Simulation summary

According to r²SCAN, an O atom (of a hydroxyl; neighbours Ga at 1.87 Å (which has 4 O), Zn at 2.01 Å (5 O); H at 0.968 Å; 0.97 Å from the defect) at interstitial H (charge -1; as a hydroxyl; nearest metals Ga at 2.4 Å, Zn at 2.5 Å, Ga at 2.6 Å, Zn at 2.6 Å and Zn at 3.0 Å) in amorphous InGaZnO4 of low density (5.24 g/cm³) (remark: such values missed their lab check; a learned potential made the glass; metals trap two of the electrons, and in HSE06 such forms are almost never as stable as charge +1; includes a lasting rearrangement of the glass) has a ¹⁷O quadrupole coupling C_Q (eQV_zz/h) of -6.75 MHz and an EFG asymmetry parameter η of 0.67.